gaseous SiCl2(OH2), name: aquadichlorosilicon / ωB97X-D3(BJ) / net Hirshfeld charge on the Si atom 0.18 e / Hirshfeld partial charge on each chlorine atom -0.20 e / Hirshfeld charge on the aqua ligand 0.23 e
O_i in a-In-Ga-Zn-O (In:Ga:Zn = 1:3:2), site whose relaxed q = 0 state is a peroxy group, bonds in Å: first O to Ga 1.87 and Zn 2.05, second O to Zn 2.07 and In 2.14 / HSE06 (relaxed in HSE06) (remark: a learned potential made the glass; not checked against measurements, and a related check on crystals missed; the RPA puts such levels lower in energy; one site in one model) / E$_c$ − ε(0/-2) 1.21 eV
zirconium trialuminide (Al$_3$Zr) (I4/mmm), aluminum vacancy (VAl), Al site, Wyckoff position 4d, Al3Zr-type (D0_23) / PBEsol + dilute-defect thermodynamics (remark: not checked against measurements) / E$_f$,eff (low T, stoichiometric composition) 2.11 eV
molecular N$_2$ at an interstitial site in a-In-Zn-O (In:Zn atomic ratio 2:1), relative to N$_2$ gas with E$_F$ at the conduction band minimum, for a void-adjacent site whose q = 0 configuration is N$_2$ bound end-on to Zn at 2.32 Å, distal N not metal-bound / HSE06 (relaxed in HSE06) (remark: a learned potential made the glass; not checked against measurements; without dispersion; one site in one model) / E^f (q = 0) 1.45 eV
body-centred cubic W(110) / F / body-centred cubic W(110) stack with F at 12.3 × 10¹⁴ cm⁻², stacking from bottom to top, close-packed rows parallel / DFT (r2SCAN) (remark: this method missed its lab check; an idealized interface; the parted faces rebuild) / interface-stack work of separation, weakest plane 1.56 J/m^2
adsorbed NHNH on Pt(111) / r2SCAN+rVV10//rev-vdW-DF2 (remark: the same calculation in rev-vdW-DF2 missed its lab check on binding energies) / G$_{ads}$ (harmonic), 10 Pa, 200 °C -0.65 eV / G$_{ads}$ (harmonic), 10 Pa, 300 °C -0.38 eV / G$_{ads}$ (harmonic), 10 Pa, 400 °C -0.12 eV
an O vacancy in amorphous In-Ga-Zn oxide (In:Ga:Zn = 2:3:1), mean over samples / HSE06 (relaxed in HSE06) + transition-state theory with r2SCAN prefactors (remark: a learned potential made the glass; not checked against measurements) / activation energy of the defect diffusion coefficient, charge +2, 100–400 °C 1.54 eV
a-In-Ga-O (cation ratio In:Ga = 1:1), O atom (bonded to 3 In at 2.03 to 2.11 Å), quenched sample no. 4, free of defects / LAK on r2SCAN geometries (remark: such values missed their lab check; a learned potential made the glass) / ¹⁷O NMR quadrupolar coupling parameter C_Q 5.08 MHz
transition state of the gas-phase oxygen transfer Rh(acac)(CO) + N2O → RhO(acac)(CO) + N2, triplet path; acac: acetylacetonate / ωB97X-D3(BJ) / N-O distance (breaking bond) 1.32 Å / breaking-bond N-O MBO 1.11 / length of the developing rhodium–oxygen bond 2.15 Å / Mayer bond order of the developing rhodium–oxygen bond 0.54
Si0.5Ge0.5(100)-(2×1), with one H on each dimer atom, etch step (*Si)2GeF2 + HF(g) + H2O(g) → (*Si)GeF3 + *SiH + H2O(g) (HF breaking the Ge-Si back bond, with H2O as the proton's relay; once the site has reacted with 1 HF), at a site where one Ge atom starts bonded to F at 1.74, F at 1.76, Si at 2.39, Si at 2.39 Å, 1.22 nm² cell / r2SCAN+rVV10 (remark: one random arrangement of the alloy) / ν$_{imag}$ of the transition state (lower bound) 917 cm-1
wurtzite GaN with Sc on 8.33% of the cation sites, (0001) film at -3% biaxial strain, one quasi-random Ga44Sc4N48 cell, single domain / DFT-PBEsol (remark: the same calculation in r2SCAN+rVV10 missed its lab check) / effective piezoelectric coefficient d$_{33}$,f of a clamped film along the film normal 1.16 pm/V
a-InGaZnO$_4$, O atom (bonded to 1 In and 2 Zn; to 1 In and 3 Zn without the defect; 3.34 Å from the defect) at interstitial H (charge -1; as a hydroxyl; nearest metals Zn at 2.3 Å, Ga at 2.4 Å, Zn at 2.6 Å, Ga at 2.7 Å and Zn at 2.7 Å) / HSE06 on r2SCAN geometries (remark: such values missed their lab check; a learned potential made the glass; the structure isn't a minimum in HSE06; it may ionize in a larger cell; metals trap two of the electrons, and in HSE06 such forms are almost never as stable as charge +1; includes a lasting rearrangement of the glass) / ¹⁷O NMR quadrupolar coupling parameter C_Q 3.07 MHz
interstitial H in amorphous In-Ga-O with an In/Ga atomic ratio of 2/1, structure 4, 180 atoms per cell, E$_F$ = E$_C$, μ = ½E(H$_2$) / DFT (r2SCAN) (remark: a learned potential made the glass; not checked against measurements) / formation energy E^f[X^q] of the lowest-energy site, q = +1 -1.35 eV / E$_{form}$ at the most stable site (q = -1, hydride only for q = -1) 0.80 eV
CoTa$_2$ (I4/mcm) / r2SCAN + Boltzmann transport with electron-phonon scattering (remark: this method missed its lab check on Hall coefficients for a constant mean free path) / 295 K ordinary Hall coeff. (low field, B along a, − for electrons, + for holes) 2.66 ×10⁻¹⁰ m³/C / R$_H$ (ordinary, B → 0, B ∥ c, T = 295 K, negative if electron-like) -1.64 ×10⁻¹⁰ m³/C / ordinary R$_H$ at 295 K (low-field limit, directional average, negative if electron-like) 1.23 ×10⁻¹⁰ m³/C / phonon-limited Hall mobility at 295 K from direction-averaged transport coefficients 2.6 cm²/Vs
F on O's site in amorphous In2O3, at an O site originally bonded to In at 2.13 Å, In at 2.14 Å, In at 2.31 Å, In at 2.34 Å, Fermi level at the conduction band minimum, against ½F2 and ½O2 / HISS (remark: a learned potential made the glass; not checked against measurements; one site in one model) / E^f (q = +1) -0.78 eV
dissociative ionization of gaseous PbI$_2$ into PbI + I⁺ + 2 e⁻ by electron impact / B2GP-PLYP-D3(BJ)//ωB97X-D3(BJ) (remark: not checked against measurements) / 0 K thermochemical threshold energy 12.65 eV